Computed values

Within r2SCAN on r2SCAN+rVV10 geometries, a surface Ga atom (bonded to 5 O, and to Br of the adsorbate; 1.7 Å below the adsorbate-free surface's top heavy atom) beside reacted HBr (split into Br (on Ga) and H (on O)) on hydroxylated β-Ga2O3(010), with 5.8 terminal OH and 5.8 bridging OH per nm² (coverage 0.73 per nm²) (remark: other products may be lower) is found to have a Bader charge of Ga (ground state) of 1.93 e and a Bader charge of Ga (with the core hole, counting its charge) of 2.28 e.
Within DFT (r2SCAN), the Be_{Si}-Ga_{Si} associate in 4H-SiC in P63mc (4H polytype, charge -1, on the Si site with 4 C at 1.89 to 1.90 Å, atom: Ga with 4 C at 1.98 to 2.06 Å, part of the defect) (remark: the ground state's spin is unsure) is found to have a Bader charge of Ga (ground state) of 1.23 e.
Ga substituted at the Mo position in non-crystalline Mo2C (site-averaged) was studied in DFT (r2SCAN) (remark: a learned potential made the glass), where its Bader charge of Ga equals 0.05 e, its Bader volume of Ga equals 13.3 Å³, its magnetic moment of Ga equals 0 μB and its distance from Ga to its nearest atom equals 2.31 Å.
Within DFT (r2SCAN), the Si_{As}-Sn_{Ga} associate in GaAs (in the q = 0 charge state) is found to have a Bader charge of Ga (mean over 3 atoms 3.0 Å from the defect's centre) of 0.51 e, a Bader charge of As (mean over 3 atoms 3.3 Å from the defect's centre) of -0.68 e, a Bader charge of As (mean over 5 atoms 4.2 Å from the defect's centre) of -0.67 e and a Bader charge of As (mean over 3 atoms 5.0 Å from the defect's centre) of -0.67 e.
Within r2SCAN+rVV10, single Ga atom on free-standing monolayer 1H-MoTe2 with one Te of the top layer substituted by O (adatom binding site reached from the lower side) is found to have a Bader charge of Ga of 0.45 e, a Hirshfeld moment of Ga of 0.00 μB, a net spin moment of 1 μB and a shortest Ga-Te distance of 2.89 Å.